Relaxed structures from a DFT study of these cases:
- a Si dangling bond (backed by three C) with N in place of the Si near the interface of Al2O3 on 4H-SiC(0001)
- a Si dangling bond (backed by three C) near the interface of Al2O3 on 4H-SiC(0001)

They can include metastable forms and reference structures, such as a clean host or a free molecule. Learned potentials proposed many of the starting structures, and made any amorphous part.

A periodic cell (Al50C75H3NO81Si74), relaxed in r2SCAN:
284
Lattice="11.0974 0 0 -0.4268 11.0892 0 0.2194 0.2714 24.2736" pbc="T T T"
C 8.169 0.784 0.121
C 10.317 3.067 0.22
C 7.306 3.733 0.21
C 4.272 4.425 0.17
C 6.476 6.643 0.219
C 0.428 8.195 0.203
C 5.576 9.616 0.175
C 0.048 0.078 0.292
C 5.165 1.503 0.31
C 3.42 7.5 0.274
C 8.668 8.901 0.258
C 2.578 10.464 0.281
C 2.203 2.323 0.373
C 1.283 5.223 0.373
C 9.452 5.967 0.423
Si 6.475 0.252 0.801
Si 8.597 2.508 0.79
Si 5.598 3.257 0.837
Si 4.73 6.176 0.759
Si 6.883 8.388 0.786
Si 0.449 1.827 0.884
Si 7.723 5.437 0.897
Si 1.693 7.004 0.863
Si 3.913 9.195 0.896
Si 0.863 9.885 0.882
Si 8.99 10.67 0.855
Si 3.482 1.059 0.979
Si 2.628 4.042 0.997
Si 9.905 7.687 0.985
Si 10.696 4.728 1.05
C 6.461 0.286 2.722
C 8.592 2.511 2.725
C 5.594 3.257 2.744
C 4.727 6.215 2.698
C 6.899 8.429 2.708
C 3.464 1.048 2.824
C 0.483 1.793 2.779
C 2.609 4.013 2.843
C 7.726 5.461 2.783
C 1.74 6.958 2.77
C 9.873 7.696 2.84
C 3.881 9.195 2.77
C 0.905 9.915 2.775
C 9.015 10.658 2.755
C 10.709 4.731 2.881
Si 5.178 7.94 3.349
Si 1.748 0.548 3.418
Si 9.861 1.293 3.396
Si 6.884 2.018 3.363
Si 3.905 2.779 3.432
Si 8.988 4.225 3.431
Si 6.011 4.985 3.378
Si 3.037 5.749 3.406
Si 8.152 7.194 3.405
Si 2.179 8.681 3.408
Si 10.291 9.431 3.419
Si 7.308 10.153 3.377
Si 4.336 10.901 3.41
Si 0.902 3.501 3.461
Si 0.052 6.468 3.46
C 1.754 0.547 5.308
C 9.864 1.293 5.3
C 6.876 2.023 5.274
C 3.896 2.77 5.316
C 0.904 3.502 5.337
C 8.999 4.238 5.319
C 6.015 4.988 5.273
C 3.036 5.734 5.295
C 0.051 6.464 5.336
C 8.152 7.204 5.299
C 5.173 7.944 5.256
C 2.183 8.679 5.302
C 10.293 9.431 5.308
C 7.304 10.156 5.28
C 4.321 10.899 5.298
Si 6.454 0.3 5.917
Si 3.465 1.04 5.928
Si 0.476 1.776 5.943
Si 8.574 2.516 5.93
Si 5.607 3.266 5.916
Si 2.616 4.007 5.937
Si 10.712 4.736 5.95
Si 7.719 5.48 5.922
Si 4.745 6.224 5.894
Si 1.761 6.956 5.943
Si 9.862 7.703 5.932
Si 6.871 8.435 5.917
Si 3.896 9.17 5.918
Si 0.905 9.909 5.935
Si 9.007 10.656 5.925
C 6.442 0.301 7.806
C 3.466 1.039 7.814
C 0.483 1.774 7.83
C 8.57 2.519 7.821
C 5.609 3.277 7.804
C 2.617 4.006 7.823
C 10.71 4.736 7.835
C 7.723 5.489 7.805
C 4.746 6.225 7.761
C 1.764 6.944 7.827
C 9.865 7.704 7.812
C 6.864 8.434 7.808
C 3.893 9.168 7.815
C 0.911 9.899 7.82
C 9.006 10.654 7.814
Si 8.14 0.789 8.445
Si 5.174 1.555 8.429
Si 2.201 2.279 8.45
Si 10.282 3 8.445
Si 4.333 4.529 8.423
Si 9.422 5.988 8.45
Si 6.422 6.703 8.445
Si 3.487 7.428 8.439
Si 8.57 8.922 8.445
Si 10.726 11.127 8.445
Si 7.308 3.781 8.458
Si 1.325 5.223 8.461
Si 0.483 8.169 8.456
Si 5.595 9.666 8.461
Si 2.617 10.4 8.456
C 8.119 0.784 10.342
C 5.167 1.614 10.304
C 10.271 2.985 10.329
C 4.38 4.727 10.336
C 9.392 6.007 10.324
C 6.221 6.647 10.347
C 8.545 8.901 10.326
C 10.735 11.108 10.333
C 2.237 2.307 10.362
C 7.322 3.801 10.376
C 1.306 5.2 10.37
C 3.627 7.277 10.354
C 0.526 8.137 10.355
C 5.585 9.68 10.371
C 2.634 10.378 10.366
N 4.742 6.215 10.765
Si 0.493 1.773 10.911
Si 8.553 2.505 10.908
Si 5.615 3.359 10.939
Si 8.983 10.639 10.918
Si 6.401 0.328 10.985
Si 3.503 1.06 10.966
Si 2.658 4.068 10.953
Si 10.655 4.733 10.951
Si 1.821 6.877 10.975
Si 9.858 7.705 10.972
Si 6.798 8.388 11.014
Si 3.923 9.096 10.977
Si 0.922 9.865 10.961
Si 7.689 5.548 11.054
H 0.534 1.724 12.385
O 10.551 4.684 12.535
O 6.182 0.374 12.619
O 3.638 1.149 12.645
O 8.432 2.446 12.57
O 5.609 3.231 12.607
O 2.801 4.046 12.633
O 1.875 6.849 12.641
O 9.74 7.89 12.624
O 6.874 8.286 12.612
O 3.776 9.232 12.627
O 0.899 9.667 12.606
O 9.066 10.726 12.551
O 7.944 5.724 12.675
Al 4.252 10.821 13.476
Al 4.026 2.926 13.568
Al 8.088 7.43 13.561
Al 9.358 4.092 13.679
Al 2.016 8.482 13.686
Al 10.168 9.423 13.7
Al 9.57 1.038 13.757
Al 6.903 2.36 13.754
Al 2.56 5.44 13.938
O 10.339 2.614 14.131
O 10.495 11.117 14.402
O 7.968 1.028 14.611
O 5.148 1.968 14.641
O 7.742 3.766 14.6
O 8.686 8.916 14.618
O 2.716 10.145 14.599
O 3.941 4.414 14.739
O 2.883 7.098 14.743
O 0.468 8.739 14.78
O 2.045 1.699 14.882
Al 1.107 11.074 14.87
O 1.268 4.565 14.959
Al 0.713 2.816 15.059
O 9.765 5.223 15.06
O 5.155 10.467 15.132
O 7.622 6.823 15.248
Al 7.94 5.139 15.734
Al 6.689 11.182 15.783
Al 0.14 5.502 15.983
Al 3.828 9.621 16.066
Al 4.742 1.391 16.247
Al 8.145 8.386 16.225
Al 4.448 4.411 16.424
Al 2.846 7.173 16.5
O 10.957 2.398 16.631
O 0.982 6.893 16.645
Al 0.375 8.62 16.607
O 0.59 10.687 16.612
O 6.239 4.392 16.761
O 4.537 8.012 16.827
O 6.4 1.385 16.895
O 2.315 8.893 16.854
O 7.365 10.015 16.904
O 3.473 11.131 17.02
O 4.056 2.789 17.137
O 9.703 8.464 17.152
O 8.885 5.067 17.324
O 3.26 5.545 17.276
Al 0.234 0.952 17.56
O 0.347 4.707 17.637
Al 6.851 2.951 17.693
O 7.291 7.448 17.722
Al 10.036 3.576 17.75
Al 1.923 10.456 17.852
O 8.53 2.625 18.084
Al 5.629 7.782 18.21
O 1.846 1.114 18.371
Al 1.877 5.181 18.413
Al 8.643 6.48 18.364
O 9.659 11.226 18.54
Al 3.281 2.127 18.579
O 0.58 9.074 18.616
Al 7.119 10.315 18.687
O 5.542 9.485 18.892
Al 9.898 9.079 18.978
O 10.632 2.619 19.23
O 2.38 3.568 19.204
Al 9.15 1.464 19.398
O 6.162 3.46 19.357
O 9.824 7.242 19.423
O 2.689 10.013 19.353
O 4.602 1.192 19.473
O 5.357 6.46 19.516
O 7.368 0.815 19.554
O 8.185 9.301 19.613
O 1.691 6.445 19.683
Al 4.305 10.473 19.673
O 8.133 5.51 19.769
Al 1.781 8.426 19.829
Al 6.473 5.116 19.944
Al 1.013 2.841 20.108
Al 5.922 2.047 20.452
O 3.386 8.138 20.596
Al 9.434 6.287 20.925
O 10.206 9.703 20.946
O 1.518 1.367 21.035
Al 4.423 6.895 21.061
O 9.618 1.164 21.199
O 0.677 4.183 21.184
Al 1.504 5.815 21.427
Al 8.518 9.186 21.408
O 4.515 10.334 21.437
Al 11.156 0.264 21.487
O 1.367 9.088 21.517
O 4.423 2.557 21.601
O 3.42 5.472 21.599
O 11.022 6.845 21.736
O 8.283 7.397 21.713
O 7.206 2.339 21.791
O 6.444 5.145 21.782
O 5.729 7.882 21.852
O 9.25 4.689 22.016
Al 3.025 9.335 22.037
O 7.271 10.362 21.966
Al 2.983 1.441 22.122
Al 8.262 0.944 22.381
Al 7.657 3.956 22.518
Al -0.005 8.524 22.527
Al 5.755 9.601 22.484
Al 3.937 4.064 22.613
Al 6.883 6.785 22.567
Al 10.844 4.197 22.733
O 2.751 10.96 23.03
O 0.387 0.357 23.141
O 3.514 8.037 23.118
O 9.367 9.151 23.116
O 2.599 2.817 23.171
O 1.227 5.253 23.218
H 5.359 1.765 23.49
H 9.726 6.287 23.609

A periodic cell (Al50C75H3NO81Si74, charge +1, net moment 1 μB), relaxed in r2SCAN:
284
Lattice="11.0974 0 0 -0.4268 11.0892 0 0.2194 0.2714 24.2736" pbc="T T T"
C 8.168 0.785 0.122
C 10.316 3.068 0.223
C 7.305 3.734 0.211
C 4.272 4.426 0.171
C 6.475 6.645 0.221
C 0.428 8.197 0.204
C 5.576 9.617 0.177
C 0.048 0.079 0.294
C 5.164 1.504 0.312
C 3.42 7.501 0.276
C 8.668 8.903 0.258
C 2.578 10.464 0.283
C 2.203 2.323 0.374
C 1.282 5.223 0.373
C 9.451 5.968 0.424
Si 6.475 0.253 0.799
Si 8.597 2.509 0.788
Si 5.598 3.258 0.834
Si 4.73 6.177 0.756
Si 6.883 8.39 0.783
Si 0.448 1.829 0.883
Si 7.722 5.438 0.895
Si 1.692 7.005 0.86
Si 3.913 9.196 0.895
Si 0.863 9.886 0.881
Si 8.99 10.672 0.853
Si 3.481 1.06 0.979
Si 2.628 4.042 0.995
Si 10.695 4.729 1.049
Si 9.905 7.689 0.983
C 6.46 0.288 2.725
C 8.591 2.513 2.728
C 5.593 3.259 2.745
C 4.726 6.217 2.7
C 6.899 8.431 2.709
C 3.463 1.05 2.826
C 0.482 1.795 2.782
C 2.608 4.014 2.844
C 7.725 5.463 2.784
C 1.739 6.959 2.771
C 9.873 7.698 2.841
C 3.881 9.197 2.772
C 0.905 9.917 2.777
C 9.015 10.66 2.757
C 10.709 4.732 2.884
Si 5.178 7.943 3.342
Si 1.747 0.549 3.416
Si 9.86 1.295 3.394
Si 6.883 2.02 3.36
Si 3.904 2.78 3.428
Si 8.987 4.227 3.428
Si 6.011 4.986 3.371
Si 3.035 5.75 3.4
Si 8.152 7.197 3.4
Si 2.178 8.683 3.404
Si 10.29 9.433 3.416
Si 7.308 10.155 3.373
Si 4.335 10.902 3.407
Si 0.901 3.503 3.458
Si 0.051 6.47 3.456
C 1.753 0.55 5.31
C 9.863 1.297 5.301
C 6.875 2.027 5.277
C 3.894 2.772 5.318
C 0.903 3.505 5.341
C 8.998 4.242 5.322
C 6.015 4.99 5.273
C 3.033 5.736 5.296
C 0.05 6.467 5.339
C 8.152 7.206 5.3
C 5.172 7.948 5.256
C 2.182 8.681 5.304
C 10.292 9.433 5.309
C 7.304 10.16 5.283
C 4.32 10.902 5.301
Si 6.453 0.303 5.912
Si 3.463 1.041 5.926
Si 0.474 1.777 5.942
Si 8.573 2.518 5.927
Si 5.606 3.268 5.908
Si 2.614 4.008 5.93
Si 10.711 4.738 5.947
Si 7.719 5.484 5.914
Si 4.744 6.226 5.873
Si 1.759 6.959 5.935
Si 9.861 7.707 5.928
Si 6.872 8.439 5.907
Si 3.894 9.173 5.909
Si 0.903 9.912 5.932
Si 9.008 10.659 5.923
C 6.442 0.308 7.805
C 3.465 1.041 7.816
C 0.482 1.777 7.832
C 8.568 2.523 7.822
C 5.606 3.281 7.809
C 2.615 4.008 7.83
C 10.707 4.739 7.835
C 7.72 5.493 7.811
C 4.743 6.228 7.754
C 1.762 6.947 7.832
C 9.864 7.707 7.812
C 6.865 8.44 7.81
C 3.892 9.172 7.819
C 0.91 9.902 7.821
C 9.005 10.658 7.816
Si 8.141 0.793 8.444
Si 5.171 1.555 8.428
Si 10.281 3.001 8.445
Si 4.33 4.527 8.392
Si 9.423 5.993 8.447
Si 6.424 6.712 8.403
Si 3.481 7.435 8.403
Si 8.574 8.928 8.443
Si 10.726 11.13 8.447
Si 2.199 2.278 8.45
Si 7.31 3.78 8.457
Si 1.317 5.223 8.461
Si 0.479 8.175 8.455
Si 5.596 9.677 8.454
Si 2.611 10.405 8.455
C 8.122 0.788 10.341
C 5.165 1.623 10.304
C 10.271 2.985 10.33
C 4.382 4.751 10.348
C 9.382 6.01 10.322
C 6.19 6.65 10.348
C 8.543 8.903 10.325
C 10.738 11.108 10.337
C 2.24 2.311 10.363
C 7.324 3.8 10.377
C 1.292 5.2 10.372
C 3.642 7.269 10.361
C 0.525 8.136 10.354
C 5.588 9.698 10.361
C 2.635 10.378 10.365
N 4.748 6.228 10.589
Si 0.492 1.774 10.916
Si 8.558 2.503 10.915
Si 5.63 3.351 10.95
Si 8.985 10.644 10.923
Si 6.407 0.343 10.987
Si 3.503 1.062 10.972
Si 2.631 4.07 10.963
Si 10.638 4.729 10.955
Si 1.797 6.869 10.981
Si 9.852 7.705 10.977
Si 6.799 8.425 11.008
Si 3.938 9.125 10.978
Si 0.922 9.862 10.969
Si 7.692 5.535 11.052
H 0.541 1.732 12.388
O 10.521 4.688 12.537
O 6.187 0.384 12.617
O 3.638 1.144 12.645
O 8.432 2.446 12.572
O 5.594 3.233 12.61
O 2.802 4.05 12.633
O 1.881 6.853 12.636
O 9.73 7.886 12.626
O 6.857 8.288 12.599
O 3.804 9.235 12.617
O 0.902 9.649 12.608
O 9.062 10.722 12.553
O 7.893 5.755 12.657
Al 4.263 10.819 13.486
Al 4.005 2.901 13.587
Al 8.073 7.437 13.564
Al 9.372 4.059 13.706
Al 1.991 8.472 13.71
Al 10.169 9.411 13.716
Al 9.577 1.02 13.77
Al 6.903 2.351 13.762
Al 2.555 5.426 13.969
O 10.354 2.594 14.13
O 10.514 11.106 14.394
O 7.972 1.021 14.613
O 5.149 1.949 14.64
O 7.743 3.765 14.593
O 8.671 8.92 14.615
O 2.713 10.135 14.589
O 3.937 4.399 14.745
O 2.877 7.086 14.746
O 0.453 8.709 14.786
O 2.067 1.718 14.859
Al 1.123 11.092 14.88
O 1.261 4.563 14.964
Al 0.719 2.814 15.071
O 9.767 5.207 15.066
O 5.165 10.447 15.124
O 7.623 6.817 15.242
Al 7.936 5.134 15.742
Al 6.691 11.173 15.786
Al 0.134 5.499 16
Al 3.835 9.613 16.067
Al 8.143 8.382 16.231
Al 4.749 1.395 16.259
Al 4.454 4.409 16.434
Al 2.848 7.17 16.509
O 10.965 2.391 16.63
Al 0.375 8.613 16.621
O 0.598 10.699 16.608
O 0.986 6.886 16.657
O 6.248 4.385 16.756
O 4.537 8.005 16.826
O 2.315 8.892 16.843
O 6.409 1.383 16.893
O 7.366 10.01 16.907
O 3.478 11.127 17.005
O 4.062 2.789 17.144
O 9.703 8.46 17.149
O 8.892 5.067 17.326
O 3.263 5.54 17.277
Al 0.24 0.957 17.582
O 0.351 4.699 17.644
Al 6.858 2.947 17.702
O 7.291 7.442 17.717
Al 10.041 3.571 17.757
Al 1.93 10.457 17.848
O 8.538 2.622 18.089
Al 5.63 7.778 18.214
O 1.861 1.112 18.372
Al 1.881 5.179 18.421
Al 8.645 6.479 18.369
O 9.663 11.212 18.544
Al 3.289 2.131 18.592
O 0.581 9.073 18.608
Al 7.119 10.31 18.691
O 5.541 9.481 18.89
Al 9.898 9.084 18.982
O 10.65 2.594 19.219
O 2.385 3.568 19.212
O 2.696 10.005 19.343
Al 9.153 1.453 19.402
O 6.163 3.459 19.357
O 9.826 7.243 19.424
O 4.608 1.188 19.471
O 5.357 6.458 19.517
O 7.371 0.812 19.552
O 8.183 9.295 19.614
O 1.692 6.447 19.683
Al 4.307 10.469 19.677
O 8.134 5.509 19.771
Al 1.781 8.427 19.83
Al 6.474 5.115 19.948
Al 1.018 2.839 20.115
Al 5.923 2.045 20.456
O 3.383 8.138 20.602
Al 9.436 6.288 20.927
O 10.205 9.701 20.946
O 1.522 1.364 21.037
Al 4.422 6.895 21.062
O 9.622 1.163 21.201
O 0.672 4.183 21.182
Al 1.505 5.816 21.429
Al 8.516 9.185 21.41
O 4.513 10.334 21.439
Al 11.16 0.261 21.489
O 1.366 9.098 21.515
O 4.423 2.555 21.6
O 3.419 5.472 21.6
O 11.025 6.847 21.737
O 8.285 7.396 21.717
O 7.207 2.338 21.791
O 6.443 5.144 21.785
O 5.728 7.882 21.854
O 9.25 4.689 22.018
Al 3.025 9.334 22.04
O 7.271 10.362 21.967
Al 2.986 1.439 22.125
Al 8.264 0.943 22.381
Al 7.658 3.956 22.518
Al -0.004 8.526 22.525
Al 5.755 9.601 22.484
Al 3.938 4.064 22.611
Al 6.883 6.785 22.566
Al 10.843 4.196 22.733
O 2.753 10.96 23.035
O 0.389 0.361 23.143
O 3.513 8.038 23.121
O 9.368 9.154 23.117
O 2.601 2.816 23.173
O 1.227 5.25 23.219
H 5.357 1.764 23.492
H 9.727 6.287 23.611

A periodic cell (Al50C75H3NO81Si74, charge +2), relaxed in r2SCAN:
284
Lattice="11.0974 0 0 -0.4268 11.0892 0 0.2194 0.2714 24.2736" pbc="T T T"
C 8.167 0.788 0.123
C 10.314 3.071 0.224
C 7.304 3.737 0.212
C 4.271 4.429 0.172
C 6.474 6.648 0.221
C 0.426 8.2 0.202
C 5.574 9.62 0.178
C 0.047 0.081 0.292
C 5.162 1.507 0.313
C 3.418 7.505 0.278
C 8.667 8.906 0.257
C 2.576 10.468 0.283
C 2.202 2.326 0.373
C 1.28 5.226 0.372
C 9.45 5.972 0.426
Si 6.473 0.256 0.796
Si 8.595 2.512 0.786
Si 5.597 3.261 0.831
Si 4.729 6.18 0.751
Si 6.88 8.393 0.78
Si 0.447 1.834 0.879
Si 7.721 5.441 0.891
Si 1.69 7.008 0.856
Si 3.911 9.2 0.893
Si 0.862 9.887 0.879
Si 8.986 10.675 0.853
Si 3.479 1.063 0.978
Si 2.627 4.046 0.992
Si 10.694 4.732 1.047
Si 9.905 7.692 0.98
C 6.458 0.292 2.727
C 8.589 2.517 2.73
C 5.591 3.262 2.746
C 4.725 6.22 2.703
C 6.898 8.435 2.711
C 3.461 1.053 2.827
C 0.48 1.797 2.781
C 2.606 4.017 2.845
C 7.724 5.467 2.786
C 1.737 6.963 2.772
C 9.872 7.702 2.842
C 3.878 9.201 2.774
C 0.902 9.92 2.777
C 9.014 10.664 2.758
C 10.707 4.735 2.886
Si 5.176 7.948 3.334
Si 1.745 0.553 3.414
Si 9.858 1.299 3.392
Si 6.882 2.024 3.357
Si 3.902 2.783 3.425
Si 8.985 4.23 3.425
Si 6.01 4.988 3.364
Si 3.032 5.754 3.393
Si 8.151 7.2 3.394
Si 2.175 8.687 3.399
Si 10.289 9.437 3.413
Si 7.306 10.159 3.369
Si 4.333 10.907 3.405
Si 0.899 3.506 3.455
Si 0.049 6.474 3.454
C 1.75 0.553 5.311
C 9.861 1.301 5.302
C 6.873 2.031 5.278
C 3.892 2.775 5.319
C 0.901 3.507 5.343
C 8.996 4.246 5.324
C 6.014 4.992 5.275
C 3.03 5.738 5.299
C 0.048 6.47 5.34
C 8.15 7.21 5.3
C 5.171 7.953 5.258
C 2.18 8.685 5.304
C 10.29 9.437 5.308
C 7.303 10.165 5.285
C 4.318 10.906 5.303
Si 6.451 0.309 5.91
Si 3.459 1.044 5.924
Si 0.472 1.779 5.941
Si 8.572 2.521 5.926
Si 5.602 3.269 5.902
Si 2.611 4.009 5.924
Si 10.709 4.742 5.946
Si 7.718 5.488 5.904
Si 4.743 6.23 5.85
Si 1.755 6.964 5.928
Si 9.861 7.712 5.926
Si 6.872 8.444 5.895
Si 3.889 9.179 5.901
Si 0.9 9.917 5.93
Si 9.008 10.665 5.921
C 6.44 0.315 7.802
C 3.462 1.045 7.816
C 0.48 1.781 7.833
C 8.566 2.527 7.821
C 5.603 3.286 7.813
C 2.611 4.012 7.836
C 10.703 4.742 7.835
C 7.716 5.498 7.817
C 4.74 6.233 7.754
C 1.759 6.949 7.837
C 9.862 7.711 7.811
C 6.863 8.448 7.813
C 3.889 9.177 7.821
C 0.907 9.905 7.821
C 9.004 10.664 7.815
Si 8.14 0.798 8.444
Si 5.166 1.557 8.429
Si 10.279 3.003 8.447
Si 4.325 4.527 8.368
Si 9.426 5.999 8.447
Si 6.425 6.723 8.355
Si 3.474 7.443 8.373
Si 8.579 8.936 8.441
Si 5.593 9.691 8.449
Si 10.724 11.134 8.448
Si 2.195 2.277 8.453
Si 7.309 3.777 8.459
Si 1.309 5.224 8.464
Si 0.473 8.182 8.456
Si 2.604 10.412 8.456
C 8.122 0.792 10.339
C 5.16 1.631 10.303
C 10.269 2.986 10.33
C 9.373 6.013 10.318
C 8.54 8.907 10.322
C 5.587 9.715 10.348
C 10.739 11.109 10.339
C 2.24 2.316 10.364
C 7.323 3.796 10.374
C 4.383 4.785 10.366
C 1.278 5.2 10.373
C 6.135 6.644 10.374
C 3.661 7.252 10.376
C 0.52 8.137 10.352
C 2.632 10.379 10.364
N 4.749 6.238 10.55
Si 0.491 1.775 10.92
Si 8.561 2.501 10.921
Si 8.986 10.651 10.927
Si 6.408 0.357 10.987
Si 3.502 1.065 10.976
Si 5.636 3.348 10.957
Si 2.613 4.074 10.97
Si 10.624 4.727 10.958
Si 7.693 5.52 11.046
Si 1.779 6.865 10.983
Si 9.845 7.706 10.982
Si 6.798 8.461 10.998
Si 3.946 9.145 10.976
Si 0.92 9.862 10.975
H 0.545 1.734 12.391
O 10.492 4.694 12.537
O 6.189 0.386 12.613
O 3.638 1.141 12.644
O 8.431 2.445 12.573
O 5.584 3.236 12.609
O 2.802 4.053 12.631
O 7.847 5.781 12.638
O 1.885 6.86 12.629
O 9.72 7.883 12.625
O 6.841 8.288 12.581
O 3.824 9.237 12.608
O 0.901 9.637 12.608
O 9.058 10.721 12.554
Al 4.269 10.816 13.492
Al 3.99 2.885 13.602
Al 8.06 7.442 13.565
Al 9.385 4.037 13.728
Al 1.974 8.464 13.727
Al 10.168 9.402 13.727
Al 9.582 1.008 13.78
Al 6.904 2.349 13.77
Al 2.561 5.418 13.987
O 10.368 2.58 14.127
O 10.528 11.098 14.387
O 7.975 1.019 14.614
O 5.152 1.94 14.638
O 7.747 3.767 14.586
O 8.655 8.925 14.609
O 2.712 10.128 14.581
O 3.937 4.39 14.749
O 2.872 7.081 14.746
O 2.086 1.731 14.843
O 0.441 8.687 14.789
Al 1.134 11.104 14.885
O 1.259 4.563 14.964
Al 0.728 2.814 15.079
O 9.771 5.196 15.071
O 5.171 10.438 15.118
O 7.625 6.813 15.236
Al 7.934 5.131 15.748
Al 6.694 11.169 15.788
Al 0.134 5.498 16.01
Al 3.84 9.608 16.067
Al 8.141 8.381 16.233
Al 4.755 1.396 16.265
Al 4.459 4.408 16.44
Al 2.85 7.168 16.514
O 10.971 2.387 16.627
Al 0.377 8.607 16.629
O 0.604 10.708 16.605
O 0.991 6.882 16.665
O 6.256 4.381 16.751
O 4.538 8.003 16.824
O 2.315 8.892 16.835
O 6.415 1.381 16.892
O 7.367 10.007 16.908
O 3.481 11.125 16.996
O 4.067 2.789 17.146
O 9.703 8.459 17.144
O 8.896 5.066 17.328
O 3.268 5.538 17.276
Al 0.245 0.96 17.596
O 0.356 4.692 17.647
Al 6.864 2.944 17.706
O 7.292 7.437 17.712
Al 10.046 3.567 17.759
Al 1.934 10.458 17.844
O 8.544 2.619 18.091
Al 5.632 7.776 18.213
O 1.87 1.111 18.375
Al 1.885 5.178 18.424
Al 8.646 6.478 18.37
O 9.667 11.203 18.547
Al 3.294 2.133 18.598
O 0.581 9.073 18.603
Al 7.117 10.308 18.692
O 5.541 9.478 18.891
Al 9.897 9.087 18.979
O 10.662 2.578 19.211
O 2.391 3.569 19.216
O 2.7 9.998 19.336
Al 9.156 1.447 19.403
O 6.166 3.457 19.356
O 9.827 7.245 19.423
O 4.612 1.185 19.472
O 5.358 6.456 19.514
O 7.373 0.811 19.553
O 8.182 9.293 19.614
O 1.694 6.447 19.682
Al 4.308 10.466 19.677
O 8.135 5.51 19.773
Al 1.781 8.427 19.828
Al 6.475 5.114 19.947
Al 1.023 2.837 20.117
Al 5.928 2.043 20.454
O 3.38 8.137 20.608
Al 9.437 6.29 20.926
O 1.525 1.363 21.042
O 10.203 9.696 20.952
Al 4.422 6.893 21.055
O 9.625 1.162 21.201
O 0.671 4.183 21.181
Al 1.505 5.817 21.426
Al 8.512 9.183 21.408
O 4.508 10.336 21.441
Al 11.163 0.258 21.486
O 1.365 9.107 21.512
O 4.428 2.556 21.601
O 3.419 5.473 21.601
O 11.027 6.848 21.738
O 8.285 7.396 21.719
O 7.209 2.337 21.793
O 6.44 5.143 21.785
O 5.725 7.881 21.855
O 9.249 4.691 22.02
Al 3.023 9.334 22.039
O 7.269 10.362 21.969
Al 2.994 1.44 22.122
Al 8.265 0.942 22.377
Al 7.658 3.956 22.515
Al -0.008 8.53 22.516
Al 5.752 9.601 22.482
Al 3.941 4.066 22.606
Al 6.881 6.784 22.563
Al 10.842 4.197 22.729
O 2.75 10.961 23.039
O 0.378 0.353 23.146
O 3.511 8.044 23.127
O 9.363 9.153 23.121
O 2.605 2.816 23.174
O 1.225 5.249 23.22
H 5.357 1.768 23.492
H 9.727 6.289 23.611
